Zn4KAsP2 (space group R-3m, rhombohedral) (evaluated at temperature T = 300 K) was studied in r²SCAN, where its median speed (heat carriers along the worst direction) equals 1.9 km/s and its median lifetime (heat carriers along the worst direction) equals 19 ps. CaV4O9 (space group P4/n) (at 300 K) was studied in r²SCAN+U, where its median speed (heat carriers along the best direction) equals 2.7 km/s and its median lifetime (heat carriers along the best direction) equals 11 ps. Within r²SCAN, Ti2Tb2O5S2 (space group I4/mmm, tetragonal) (evaluated at temperature T = 300 K) is found to have a median speed (heat carriers along the worst direction) of 2.9 km/s and a median lifetime (heat carriers along the worst direction) of 44 ps. Cr3AgO8 (space group C2/m, monoclinic) (evaluated at temperature T = 600 K) was studied in r²SCAN+U, where its median speed (heat carriers along the best direction) equals 2.0 km/s and its median lifetime (heat carriers along the best direction) equals 0.72 ps. Within r²SCAN+rVV10, Al3AsTe3 (space group Cm, monoclinic) (evaluated at temperature T = 300 K) is found to have a median speed (heat carriers along the best direction) of 1.4 km/s and a median lifetime (heat carriers along the best direction) of 24 ps. B3AsO6 (space group C2, monoclinic) (evaluated at temperature T = 300 K) was studied in r²SCAN, where its median speed (heat carriers along the worst direction) equals 2.2 km/s and its median lifetime (heat carriers along the worst direction) equals 2.6 ps. Within r²SCAN+rVV10, CrPSeS3 (space group C2/m, monoclinic) (evaluated at temperature T = 600 K) is found to have a median speed (heat carriers along the worst direction) of 1.5 km/s and a median lifetime (heat carriers along the worst direction) of 21 ps. Cu2SrO3 (space group Cmmm, orthorhombic) (evaluated at temperature T = 300 K) was studied in r²SCAN, where its median speed (heat carriers along the best direction) equals 2.8 km/s and its median lifetime (heat carriers along the best direction) equals 4.9 ps. Hf2N2S (space group Immm, orthorhombic) (evaluated at temperature T = 600 K) was studied in r²SCAN, where its median speed (heat carriers along the best direction) equals 2.4 km/s and its median lifetime (heat carriers along the best direction) equals 7.5 ps. 413 MAX phase Ti4AlN3 (evaluated at temperature T = 300 K) was studied in r²SCAN, where its median speed (heat carriers along the best direction) equals 3.1 km/s and its median lifetime (heat carriers along the best direction) equals 14 ps. SnBi2Te4 (space group R-3m, rhombohedral) (evaluated at temperature T = 300 K) was studied in r²SCAN+rVV10, where its median speed (heat carriers along the best direction) equals 0.92 km/s and its median lifetime (heat carriers along the best direction) equals 10 ps. Bi2TeO6 (space group P2_1/c, monoclinic) (evaluated at temperature T = 600 K) was studied in r²SCAN, where its median speed (heat carriers along the best direction) equals 1.7 km/s and its median lifetime (heat carriers along the best direction) equals 5.9 ps.